periclase (MgO), Ga_{Mg}-B_{Mg} complex, defect charge +2, Cs point symmetry; RPBE at r²SCAN's lattice; mean distance from B to 3 O neighbours (for the defect's B) 1.417 Å